Calculated properties

Q: What does scalar-relativistic r2SCAN give for a neutral Te atom interacting with a neutral Ta atom in vacuum (lowest-energy electronic solution found, interaction potential in units of the bare nucleus–nucleus Coulomb energy) (remark: not checked against measurements; lacks spin-orbit coupling, which matters here)?
A: The screening function (1.1 Å apart) is 0.00386, the screening function (1.2 Å apart) is 0.00278, the screening function (1.3 Å apart) is 0.00199, the screening function (1.4 Å apart) is 0.00143, the screening function (1.5 Å apart) is 0.000998 and the screening function (1.6 Å apart) is 0.000673.

Task: estimate the harmonic transition-state theory on rev-vdW-DF2 result for the elementary step RhCl(PF3)2* → RhCl(PF3)* + PF3* on Rh(111) at an Cl precoverage of 2.5 nm⁻² (slab cell with a surface area of 1.57 nm²) (remark: this method missed its lab check on clean surfaces' barriers; it may split as it lands; no saddle, as the path falls straight to the products; may be too fast, as any rise to the separated fragments isn't counted).
Answer: log10 of the forward rate constant in s⁻¹ (200 °C) 12.3, log10 of the forward rate constant in s⁻¹ (300 °C) 12.3 and log10 of the forward rate constant in s⁻¹ (400 °C) 12.3